Q: What does RS-DDH give for Sc5CuS8 (F-43m, No. 216)?
A: The computed widest DOS gap near the Fermi level EF is 2.101 eV and the computed ε(lowest unoccupied) − ε(highest occupied) is 2.101 eV.

Q: What does HSE06+D3(BJ) give for a neutral Cu vacancy in CaCu2Sb2O4Se2 (I4/mmm) (44-atom cell, from the pure elements) (remark: doubtful: it includes the strain energy of another functional's geometry)?
A: The defect formation enthalpy ΔHf is 1.8 eV.

Task: estimate the DFT (r2SCAN) result for neutral tantalum on the hafnium site (site 3 of 4) in Hf4TaSSe9 (P1, No. 1) (30-atom cell, from the pure elements) (remark: doubtful: it includes the strain energy of another functional's geometry).
Answer: defect formation enthalpy ΔHf 1.9 eV

Task: estimate the DFT (PBEsol) result for Re substituting for Co in delafossite PdCoO2 (R-3m) (1 in 7).
Answer: substitution energy E_sub 1.5 eV